Simulation summary

crystal & space group & case & functional & remark & result \\
\hline
tetragonal Ga4 Sc1 Ta2 & #139 & - & vdW-DF-cx & doubtful: it includes the strain energy of another functional's geometry & formation energy -0.4 eV per atom \\
monoclinic Ni3 Pt5 Si4 & #5 & - & PBEsol & - & transverse speed of sound in a polycrystal 2.276 km/s; elastic Debye temperature 315.7 K \\
tetragonal Ga2 In3 N5 & #119 & - & HSE06 & - & calculated smallest direct gap 1.144 eV \\
tetragonal Cu1 Ni1 Ti4 & #123 & - & MACE-MPA-0 (machine-learned potential) & - & lowest optical phonon at the zone centre (negative if imaginary) 109.1 cm⁻¹ \\
rhombohedral Au1 Ca2 Co3 & #166 & - & MACE-MPA-0 (machine-learned potential) & - & volume 17 Å³ per atom \\
orthorhombic Ga1 Ni1 Ta1 & #63 & - & MACE-MPA-0 (machine-learned potential) & - & volume 15 Å³ per atom \\
cubic P12 Zr1 & #225 & - & TM & - & formation energy 0.8 eV per atom \\
rhombohedral Al4 S1 Se1 Te2 & #160 & - & r²SCAN+D3(BJ) & - & electron effective mass 0.46 electron masses \\
tetragonal Pb5 Sn3 & #123 & - & r2SCAN & - & formation energy 0.1 eV per atom \\
Sc2BiSb & P63/mmc & - & r²SCAN-L & - & calculated band gap 0.0 eV \\
orthorhombic Nb3 W3 Zr2 & #71 & lattice fixed to that of Nb3V2W3 & r2SCAN & - & mean distance to the nearest neighbour 2.676 Å; mean distance from the Zr site to its 14 nearest neighbours 2.970 Å \\
orthorhombic Cd2 Mg1 Te4 Zn1 & #25 & - & SCAN & doubtful: it includes the strain energy of another functional's geometry & formation energy -0.6 eV per atom \\